Calculated properties

Ca1 Ga1 Nb6 [Cmcm, orthorhombic] | DFT-r2SCAN | volume 20 Å³/atom
Ge1 Rh2 Y3 [Cmcm, orthorhombic] | PET-MAD, harmonic, on a structure that the potential relaxed and DFT didn't | lowest optical phonon at Γ (negative if imaginary) by a learned potential 41 cm⁻¹ | highest phonon at Γ without the LO shift by a learned potential 208 cm⁻¹ | lowest phonon among the waves that double the cell (negative if imaginary) by a learned potential 21 cm⁻¹ | most imaginary phonon (negative, or 0 if there is none) by a learned potential 0 cm⁻¹ | top of the phonon spectrum by a learned potential 215 cm⁻¹ | mean phonon frequency by a learned potential 125 cm⁻¹
(001)-oriented MoSi2-type OsAl2 surface | DFT-r2SCAN | surface energy 2.1 J/m2
Mo5O14 [P2/m] | r²SCAN+U | shear modulus 25 GPa | Young's modulus 64 GPa
Nb1 O5 Ti2 [P-1, triclinic] | r²SCAN+U (remark: the magnetic order is undecided) | largest atomic moment 0.74 μB | magnetisation 0.13 T | lead of parallel spins over the best other order 0.0 meV per magnetic atom
Be1 Cd2 Hg1 Te4 [P-42m, tetragonal] | r²SCAN+rVV10 | net magnetic moment 0.0 μB/atom
In2 Mo1 O3 [P21/c, monoclinic] | DFT-r2SCAN | net magnetic moment 0.0 μB/atom
Fe1 Ga1 [Pm-3m, cubic] | DFT-PBEsol | formation energy -0.1 eV/atom
O5 Y2 Zn2 [Fdd2, orthorhombic] | DFT-r2SCAN | net magnetic moment 0.0 μB/atom
wurtzite MgO [P63mc] | r²SCAN+rVV10 | formation energy -2.9 eV/atom; vs expt.: MgO (fcc, Fm-3m): formation enthalpy = -143.84 kcal/mol (298 K)
Fe3 Si1 Sn1 [P-6m2, hexagonal] | DFT-r2SCAN | formation energy 0.0 eV/atom
Bi1 O6 Rh1 Ru1 [P312, trigonal] | DFT-r2SCAN | largest atomic moment 1.30 μB | magnetisation 0.21 T | size of the spin polarisation at Fermi level 99 % | lead of parallel spins over the best other order 17 meV per magnetic atom
Ba1 O5 Sb2 Zn1 [P21/c, monoclinic] | DFT-r2SCAN | formation energy -1.8 eV/atom
Ba3 Li1 Nb4 O15 Ru1 [Pmc21, orthorhombic] | DFT-r2SCAN | volume 13 Å³/atom
Ba1 Mo1 Se6 Sr2 [I41/acd, tetragonal] | DFT-r2SCAN | net magnetic moment 0.0 μB/atom
B1 Ir2 Sc6 [P-62m, hexagonal] | DFT-r2SCAN | density 6.60 g/cm³ | energy above competing phases 227 meV/atom | cohesive energy 5.50 eV/atom | states at Fermi level 0.74 per eV per atom
As1 Cu3 P1 [I4mm, tetragonal] | r²SCAN+rVV10 | formation energy 0.0 eV/atom
Cu2 F1 P1 [P-1, triclinic], non-spin-polarized | r²SCAN+rVV10 | volume 14 Å³/atom
Ag2AlBO4 [P42/nnm] | DFT-r2SCAN | formation energy -1.8 eV/atom
(211)-oriented zinc blende CdS surface | DFT-r2SCAN | surface energy 0.6 J/m2
BaOs2O6 [P-31m] | DFT-r2SCAN | density 7.43 g/cm³ | energy above competing phases 36 meV/atom | cohesive energy 5.59 eV/atom
(201)-oriented Bi1 Cd1 Li1 surface [Pnma, orthorhombic] | r²SCAN+rVV10 | surface energy 0.4 J/m2
N3 Na1 Si2 [Cmc21, orthorhombic] | DFT-HSE06 | calculated band gap 5.8 eV
Co1 Hf2 P4 Sr1 [P21/m, monoclinic] | DFT-r2SCAN | net magnetic moment 0.0 μB/atom